DFT results

We ran PET-MAD-S 1.6 (machine-learned potential) on a neutral fluorine vacancy (VF) (site 3 of 3) in InPd2F8 [C2/m] (33-atom cell, μ_i = μ_i(pure element)) and found that its formation energy is 2.9 eV.

We ran PBEsol on the (10-10) surface of Sr5Mg [P-62m] (6.1 Å film) and found that its surface energy is 0.4 J/m2.

We ran PBEsol on the (100) surface of GaAl2AsSb2 [I-4m2] (10.6 Å film) and found that its electron affinity is 4.4 eV.

We ran HSE06 on the SnTe3(1 1 0) surface [P4/mmm] (15.7 Å thick film) (remark: doubtful) and found that its density of states within about 0.2 eV of the Fermi level is 0.295 states/eV per atom.

When the Ir2BaB2(1 0 1) surface [I4/mmm] (11.1 Å thick film) is calculated with rSCAN (remark: doubtful: it includes the strain energy of another functional's geometry), the surface energy is 1.5 J/m2.

We ran r2SCAN+D3(BJ) on chlorine on the selenium site (ClSe) in kesterite CZTSe [I-4] (1/20 substitution) (remark: doubtful) and found that its substitution energy is 0.1 eV.

We ran r2SCAN on Al8Au2Cu2Ca [C2/m] and found that its volume is 16 Å³/atom.

When P substituting for As (next to 2 B) in InGaBAs3 [Imm2] (1 in 15) is calculated with GW (G0W0 from r2SCAN), the calculated widest gap near the Fermi level is 0.538 eV and the calculated gap between filled and empty levels is 0.538 eV.